Calculated properties

crystal; space group; theory; remark; result
C2GeSbV4; P-6m2; r2SCAN meta-GGA; -; "orbital-resolved DOS at E_F for V 3d (eV⁻¹ per V atom) 0.75; orbital-resolved DOS at E_F for Ge 4s (eV⁻¹ per Ge atom) 0.017; orbital-resolved DOS at E_F for Ge 4p (eV⁻¹ per Ge atom) 0.19; orbital-resolved DOS at E_F for C 2p (eV⁻¹ per C atom) 0.058; orbital-resolved DOS at E_F for Sb 5s (eV⁻¹ per Sb atom) 0.031; orbital-resolved DOS at E_F for Sb 5p (eV⁻¹ per Sb atom) 0.20"
Cu2InLaO4; P-3m1; r2SCAN meta-GGA; -; m_e* 0.52 m_0
CrIr2Rh5; I4/mmm; r2SCAN meta-GGA; -; "optical absorption per unit volume of a small spherical particle in water between 400 and 700 nm 7.3 μm²/μm³; optical absorption per unit volume of a small spherical particle in water between 700 and 1350 nm 1.9 μm²/μm³"
Ba2In2MgP4; C2/m; r²SCAN+rVV10; -; "band gap pressure coefficient -8.0 meV/GPa; calculated bandgap volume deformation potential α_V 0.40 eV; calculated V(∂E_g^dir/∂V) 1.59 eV; bulk modulus of elasticity 50.3 GPa"
Au3Ge4IrSr2; P-4m2; r2SCAN meta-GGA; -; "optical absorption per unit volume of a small spherical particle in water between 400 and 700 nm 26 μm²/μm³; optical absorption per unit volume of a small spherical particle in water between 700 and 1350 nm 5.0 μm²/μm³"
CuGaInO4; R3m; r²SCAN+U; -; "Curie temperature T_C 9.0 K; magnetic ordering temperature in the mean-field approximation 17 K; Curie-Weiss temperature θ_CW 17 K; magnon bandwidth 13 meV"
Ni2Pd5Pt2; C2/m; r2SCAN meta-GGA; -; "orbital-resolved DOS at E_F for Ni 3d (eV⁻¹ per Ni atom) 1.07; orbital-resolved DOS at E_F for Pd 4d (eV⁻¹ per Pd atom) 0.90; orbital-resolved DOS at E_F for Pt 5d (eV⁻¹ per Pt atom) 1.00"
Na4Y3BiO8; R-3m; r2SCAN meta-GGA; -; "electric field gradient V_zz at Y 6.30 ×10²¹ V/m²; EFG asymmetry parameter η at the Y site 0.40; electric field gradient V_zz at Bi 6.46 ×10²¹ V/m²; EFG asymmetry parameter η at the Bi site 0.00; absolute value of eQV_zz/h at the bismuth nucleus 65.9 MHz; highest nuclear quadrupole resonance frequency of bismuth 11.0 MHz"
YAgGa5; P4/mmm; r2SCAN meta-GGA; -; electronic DOS at the Fermi energy 0.37 per eV per atom
RuIrZn; I4mm; r2SCAN meta-GGA; -; "4d-projected electron count per Ru site in the occupied bands 7.4; E_F-referenced center of mass of the occupied Ru 4d partial DOS -3.09 eV; 5d-projected electron count per Ir site in the occupied bands 8.0; E_F-referenced center of mass of the occupied Ir 5d partial DOS -3.73 eV; 3d-projected electron count per Zn site in the occupied bands 10; E_F-referenced center of mass of the occupied Zn 3d partial DOS -7.33 eV"
HfIr6Si4; P-6m2; r2SCAN meta-GGA; -; "optical absorption per unit volume of a small spherical particle in water between 400 and 700 nm 10 μm²/μm³; optical absorption per unit volume of a small spherical particle in water between 700 and 1350 nm 4.6 μm²/μm³"
Au2NbGa; P4/mmm; r2SCAN meta-GGA; -; "closest Au–Ga contact distance 2.82 angstrom; closest Au–Nb contact distance 2.89 angstrom"
sodalite-type As3Be3ClLi4O12; -; r2SCAN meta-GGA; -; "mean Bader effective charge Q_B of Li 0.91 e; mean Bader effective charge Q_B of Be 1.77 e; mean Bader effective charge Q_B of As 2.87 e; mean Bader effective charge Q_B of O -1.39 e; mean Bader effective charge Q_B of Cl -0.89 e"
Ga4In7; P-6m2; r2SCAN meta-GGA; -; "width of the photon-energy range with hyperbolic dispersion 0.00 eV; average interband ε₂ between 800 and 2500 nm 99"
V(SO4)2 (vanadium(IV) sulfate); P1; r²SCAN+U; -; crystallographic density D_x 2.82 g/cm³
HfNbS4; C2/m; r²SCAN+rVV10; -; "bare Drude plasma energy 3.25 eV; smallest principal value of unscreened ħω_p 1.11 eV; lowest plasmon energy ħω_pl 1.19 eV; width of the transparent region above the plasmon frequency 0.06 eV; fraction of incident sunlight absorbed by an opaque specimen 65 %; visible light transmission (VLT) through a 10 nm film 44 %"
Ag2F8PdSn; P-1; r2SCAN meta-GGA; -; E_g (r2SCAN, no SOC) 1.33 eV
Hf6In2Ru; P-62m; r2SCAN meta-GGA; -; "mean Bader effective charge Q_B of Hf 0.92 e; mean Bader effective charge Q_B of Ru -2.54 e; mean Bader effective charge Q_B of In -1.48 e"
MgCu2In; P63/mmc; r2SCAN meta-GGA; -; "width of the photon-energy range with hyperbolic dispersion 0.00 eV; average interband ε₂ between 800 and 2500 nm 16"
Bi2OS2; Ibam; r²SCAN shifted to the HSE06 gap+SOC; -; "refractive index n_a at 589 nm 3.92; RI at 589 nm (along b) 5.57; refractive index n_c at 589 nm 4.64"
As4PaSr2Y; P2/m; r²SCAN+rVV10; -; volume per atom 27.5 Å³ per atom
K2Pu3S6; C2/m; r²SCAN+rVV10; -; calculated bandgap 0.00 eV
Co2La3Ni7; R-3m; r2SCAN meta-GGA; -; "closest Co–Ni contact distance 2.45 angstrom; shortest Ni–Ni bond length 2.50 angstrom; closest La–Co contact distance 2.90 angstrom; closest La–Ni contact distance 2.90 angstrom"
GeHf2Zr; Cmcm; r2SCAN meta-GGA; metallic, and in good metals electrons carry most of the heat; "B/G 1.84; v_l 4.53 km/s; S-wave velocity V_S 2.54 km/s; v_m 2.83 km/s; Debye temperature θ_D 307 K; κ_min 0.71 W/m-K"